DFT results

NiFeHfTi<sub>2</sub>Mo<sub>17</sub>S<sub>39</sub> [P1] by DFT-r2SCAN (remark: the magnetic order is undecided) => magnetic moment 0.1 μB per atom
KBiOTe [P4/nmm] by DFT-HSE06 => magnetic moment 0.0 μB per atom